Computed values

crystal & functional & calculated band-gap energy [eV] & experiment \\
\hline
cotunnite HfO₂ & rMGGAC & 4.04 & HfO2 (phase not stated): band gap 5.8 eV (approximate) \\